First-principles data

Calculations on a neutral As-site vacancy in AsScSe [I4/mmm] (vs. pure elements, 30 atoms/cell) with hybrid DFT (HSE06) (remark: doubtful: it includes the strain energy of another functional's geometry) yield a formation energy of 0.31 eV.
Calculations on a neutral Sn-site vacancy in Au2Mg4Sn [R-3m] (vs. pure elements, 28 atoms/cell) with AM05 (remark: doubtful: it includes the strain energy of another functional's geometry) yield a formation energy of 0.43 eV.
Calculations on a neutral Ru-site vacancy (next to 1 C and 2 N) in CMo2NRu2 [Pm] (vs. pure elements, 36 atoms/cell) with DFT (r2SCAN) yield a formation energy of 1.11 eV.
With hybrid DFT (HSE06), we obtain for a neutral Ga-on-Au antisite (11-fold site) in Au8Ga2Sb [P-1] (vs. pure elements, 33 atoms/cell) (remark: doubtful: it includes the strain energy of another functional's geometry) a formation energy of 0.00 eV.
With r²SCAN+D3(BJ)-ATM, we obtain for a neutral S-site vacancy (4-fold site) in AuKS3 [C2/c] (vs. pure elements, 30 atoms/cell) (remark: doubtful: it includes the strain energy of another functional's geometry) a formation energy of 0.63 eV.
With hybrid DFT (HSE06), we obtain for a neutral O-site vacancy (4-fold site) in BiNbO6Sr2 [R3] (vs. pure elements, 30 atoms/cell) (remark: doubtful: it includes the strain energy of another functional's geometry) a formation energy of 4.47 eV.
Calculations on a neutral Te-site vacancy (site 4 of 7) in HfSeTe7Zr3 [Pm] (vs. pure elements, 24 atoms/cell) with MACE-MPA-0 (machine-learned potential) (remark: doubtful: it includes the strain energy of another functional's geometry) yield a formation energy of 2.20 eV.
Calculations on a neutral O interstitial defect in BNi2Pt [Cmcm] (vs. pure elements, 24 atoms/cell) with r²SCAN+rVV10 yield a formation energy of 0.54 eV.
Calculations on a neutral Nb-site vacancy in Ba2NbO6Ti [Fm-3m] (vs. pure elements, 40 atoms/cell) with PET-MAD-S 1.6 (machine-learned potential) yield a formation energy of 5.49 eV.
Calculations on a neutral Te vacancy (next to 1 Au and 3 Ni) in AuNi5Te8 [I-4m2] (28-atom cell, from the pure elements) with hybrid DFT (HSE06) (remark: doubtful: it includes the strain energy of another functional's geometry) yield a formation energy of 0.87 eV.
Calculations on a neutral C interstitial defect in lanthanum aluminum germanide (LaAlGe) [P-6m2] (vs. pure elements, 24 atoms/cell) with DFT-PBEsol yield a formation energy of 1.36 eV.
With r²SCAN+SOC, we obtain for a neutral Al vacancy (site 1 of 2) in NbPt12Al3 [P4/mmm] (32-atom cell, from the pure elements) (remark: doubtful: it includes the strain energy of another functional's geometry) a formation energy of 3.58 eV.
Calculations on a neutral In-site vacancy (site 3 of 4) in Ga4In4Se7Te [Pm] (vs. pure elements, 32 atoms/cell) with rVV10 yield a formation energy of 2.16 eV.
Calculations on a neutral Mg-site vacancy in CaMg2Pt9 [R-3m] (vs. pure elements, 36 atoms/cell) with PET-MAD-S 1.6 (machine-learned potential) yield a formation energy of 2.88 eV.
Calculations on a neutral P-site vacancy (next to 2 Al and 2 In) in Al3As3In2P2 [Cm] (vs. pure elements, 30 atoms/cell) with DFT (r2SCAN) (remark: doubtful) yield a formation energy of 3.56 eV.
With PET-MAD-S 1.6 (machine-learned potential), we obtain for a neutral Ti-site vacancy in NSiTi2 [P63/mmc] (vs. pure elements, 32 atoms/cell) a formation energy of 3.01 eV.
With MS-B86bl, we obtain for a neutral Si-on-Ni antisite in Nb2Ni3Si [R-3m] (vs. pure elements, 24 atoms/cell) (remark: doubtful: it includes the strain energy of another functional's geometry) a formation energy of -1.16 eV.
With r²SCAN+rVV10, we obtain for a neutral Te-site vacancy (site 2 of 2) in a sheet of Mo5Se8Te2 (vs. pure elements, 30 atoms/cell) (remark: doubtful: it includes the strain energy of another functional's geometry) a formation energy of 2.44 eV.
With DFT-PBEsol, we obtain for a neutral Ir vacancy (site 3 of 3) in Ca2Ir4ZnGe3 [P-4m2] (30-atom cell, from the pure elements) a formation energy of 0.77 eV.
Calculations on a neutral Si-site vacancy in RhRuSi2Sr2 [P-4m2] (vs. pure elements, 24 atoms/cell) with PET-MAD-S 1.6 (machine-learned potential) yield a formation energy of 3.26 eV.
Calculations on a neutral Zn-on-Zr antisite in ZrZn3 [P63/mmc] (24-atom cell, Zn-rich) with optB88-vdW (remark: doubtful: it includes the strain energy of another functional's geometry) yield a formation energy of 0.84 eV.
Calculations on a neutral As-on-Sb antisite (next to 4 In) in InAlAsSb [P3m1] (32-atom cell, from the pure elements) with LAK (remark: doubtful: it includes the strain energy of another functional's geometry) yield a formation energy of -0.73 eV.
Calculations on a neutral F interstitial defect in Ge8S3SeTe4 [P1] (vs. pure elements, 32 atoms/cell) with vdW-DF3-opt2 (remark: doubtful: it includes the strain energy of another functional's geometry) yield a formation energy of -2.36 eV.
With optPBE-vdW, we obtain for a neutral Au vacancy (5-fold site) in La2AgAu3Sn4 [P-4m2] (30-atom cell, from the pure elements) (remark: doubtful: it includes the strain energy of another functional's geometry) a formation energy of 0.28 eV.
Calculations on a neutral S-site vacancy (site 4 of 4) in Pb4S4Se3Sn3 [Cm] (vs. pure elements, 42 atoms/cell) with DFT (LDA) (remark: doubtful: it includes the strain energy of another functional's geometry) yield a formation energy of 2.59 eV.
With DFT-PBEsol, we obtain for a neutral Sc-on-Sn antisite (site 2 of 2) in CoScSn4 [Fmmm] (vs. pure elements, 24 atoms/cell) a formation energy of -0.61 eV.
Calculations on a neutral Se vacancy (next to 4 Pd) in Pd5CuSe8 [I-4m2] (28-atom cell, from the pure elements) with DFT (r2SCAN) yield a formation energy of 1.47 eV.
With DFT (LDA), we obtain for a neutral Co vacancy in ScCoP [Pnma] (24-atom cell, from the pure elements) (remark: doubtful: it includes the strain energy of another functional's geometry) a formation energy of 1.50 eV.
With PET-OMat-S (machine-learned potential), we obtain for a neutral Al-site vacancy (next to 8 Al and 4 Cu) in Al6CuIr [P4/mmm] (vs. pure elements, 32 atoms/cell) a formation energy of 0.52 eV.
With MACE-MPA-0 (machine-learned potential), we obtain for a neutral Te-site vacancy in Pd9Te2Ti [P4/mmm] (vs. pure elements, 24 atoms/cell) a formation energy of 1.38 eV.
With DFT (LDA), we obtain for a neutral S interstitial in KS5Ta [P21/c] (vs. pure elements, 56 atoms/cell) (remark: doubtful: it includes the strain energy of another functional's geometry) a formation energy of 0.03 eV.
With r²SCAN+SOC, we obtain for a neutral Mo-on-Ta antisite (next to 2 Mo, 2 Ta and 4 W) in Mo2Ta3W3 [Amm2] (vs. pure elements, 32 atoms/cell) (remark: doubtful: it includes the strain energy of another functional's geometry) a formation energy of -0.05 eV.